Calculated properties

Crystal & Case & Method & Maximum magnitude of the restoring force acting on the outgoing TiO [eV/Å] & TiO height relative to its initial position at maximum force [Å] & Polar emission angle of TiO on clearing the surface [deg] & in-plane COM kinetic energy of the outgoing TiO as it escapes the surface [eV] & Rotation-vibration kinetic energy of the TiO fragment as it breaks free of the surface [eV] & Slab kinetic energy as TiO clears the surface [eV] \\
\hline
initially clean TiN(100) surface with O added to a coverage of 8.4 × 10¹⁴ cm⁻² & recoil ejection of TiO from the surface, outward-normal kick to the whole TiO group incl. shared ligands, 5 Ti-N and 1 O-Ti bonds to the surface, Ti 1.80 Å below the highest atom, 0.71 nm² cell, 0 K, one trajectory, 13.85 eV recoil & r2SCAN molecular dynamics & 6.32 & 1.05 & 50 & 1.10 & 0.14 & 1.81 \\